Calculated properties

Calculations on a C$_{i}$ center in 2H-tungsten(IV) selenide with r2SCAN+rVV10 yield a Bader charge of the C atom (defect charge +1) of -1.16 e, a Bader charge of the C atom (defect charge 0) of -1.15 e, a Bader charge of the C atom (defect charge -1) of -1.19 e and a Bader charge of the C atom (defect charge -2) of -1.17 e.

With r²SCAN, we obtain for a C$_{Ga}$ center in wurtzite gallium(III) nitride (P6$_{3}$mc) a Bader charge of the C atom (defect charge +1) of 1.03 e.

Calculations on a C$_{i}$ center in α-aluminum trifluoride with r²SCAN yield a Bader charge of the C atom (defect charge +2) of 1.23 e, a Bader charge of the C atom (defect charge +1) of 0.59 e, a Bader charge of the C atom (defect charge 0) of -0.14 e, a Bader charge of the C atom (defect charge -1) of -0.87 e and a Bader charge of the C atom (defect charge -2) of -1.67 e.

With r²SCAN, we obtain for a C$_{i}$ center in zinc blende aluminium arsenide a Bader charge of the C atom (defect charge +1) of -1.71 e, a Bader charge of the C atom (defect charge 0) of -1.75 e, a Bader charge of the C atom (defect charge -1) of -2.35 e and a Bader charge of the C atom (defect charge -2) of -2.41 e.

With r²SCAN, we obtain for C on Hf's site in HfZrO4 (P-1) (an ordered alloy) (remark: this charge state isn't settled) a Bader charge of the C atom (defect charge +4) of 2.34 e, a Bader charge of the C atom (defect charge +3) of 2.37 e and a Bader charge of the C atom (defect charge +1) of 2.36 e.

With r²SCAN, we obtain for C on F's site in rutile MgF2 (P42/mnm) (remark: this charge state isn't settled) a Bader charge of the C atom (defect charge -2) of -2.22 e.

With r2SCAN+rVV10, we obtain for interstitial C in zinc-blende InSb (F-43m) a Bader charge of the C atom (defect charge +1) of -1.21 e.

Calculations on a C$_{Hf}$ center in hafnium dioxide (Pca2$_{1}$) with r²SCAN yield a Bader charge of the C atom (defect charge +4) of 2.34 e, a Bader charge of the C atom (defect charge +3) of 2.33 e, a Bader charge of the C atom (defect charge 0) of 2.32 e, a Bader charge of the C atom (defect charge -2) of 1.19 e and a Bader charge of the C atom (defect charge -3) of 0.60 e.

With r²SCAN, we obtain for a C$_{i}$ center in cubic yttrium(III) oxide (Ia$\bar{3}$) (remark: this charge state isn't settled) a Bader charge of the C atom (defect charge +4) of 2.30 e, a Bader charge of the C atom (defect charge +2) of 1.07 e, a Bader charge of the C atom (defect charge +1) of 0.37 e, a Bader charge of the C atom (defect charge 0) of -0.17 e, a Bader charge of the C atom (defect charge -1) of -0.66 e and a Bader charge of the C atom (defect charge -2) of -1.18 e.

Calculations on a C$_{Ga}$ center in ordered Ga$_{0.125}$Al$_{0.875}$N (Cm) (ordered phase of the alloy) with r²SCAN yield a Bader charge of the C atom (defect charge +1) of 1.03 e, a Bader charge of the C atom (defect charge 0) of 0.80 e and a Bader charge of the C atom (defect charge -1) of 0.20 e.

Calculations on a C$_{i}$ center in alpha-arsenic(III) telluride with r2SCAN+rVV10 yield a Bader charge of the C atom (defect charge +4) of -1.01 e, a Bader charge of the C atom (defect charge +2) of -1.05 e, a Bader charge of the C atom (defect charge +1) of -1.08 e and a Bader charge of the C atom (defect charge 0) of -1.04 e.

Calculations on a C$_{B}$ center in h-boron nitride (P6$_{3}$/mmc) with r2SCAN+rVV10 yield a Bader charge of the C atom (defect charge +1) of 1.50 e, a Bader charge of the C atom (defect charge 0) of 1.26 e and a Bader charge of the C atom (defect charge -1) of 0.72 e.

With r²SCAN, we obtain for a C$_{Ta}$ center in B-tantalum(V) oxide (remark: this charge state isn't settled) a Bader charge of the C atom (defect charge +3) of 2.37 e, a Bader charge of the C atom (defect charge +2) of 2.37 e and a Bader charge of the C atom (defect charge -1) of 2.38 e.

With r²SCAN, we obtain for a C$_{Al}$ center in YAl$_{3}$N$_{4}$ (Cm) (ordered compound, not a random alloy, Wyckoff site 2a, 4 × N at d$_{avg}$ = 1.96 Å) a Bader charge of the C atom (defect charge +1) of 1.36 e and a Bader charge of the C atom (defect charge -1) of 0.54 e.

Calculations on a neutral C atom on P's site in adsorbate-free InP(001) in the 2×4 mixed-dimer structure (2.77 nm² surface cell) with r2SCAN+rVV10 (remark: a carrier lies partly on the slab's underside; includes a rearrangement of the surface) yield a Bader charge of the C atom (in the top atomic layer) of -1.09 e.

Calculations on a C$_{i}$ center in zinc blende aluminium phosphide (F$\bar{4}$3m) with r²SCAN yield a Bader charge of the C atom (defect charge +2) of -2.03 e, a Bader charge of the C atom (defect charge +1) of -2.12 e, a Bader charge of the C atom (defect charge 0) of -2.13 e, a Bader charge of the C atom (defect charge -1) of -2.63 e and a Bader charge of the C atom (defect charge -2) of -2.57 e.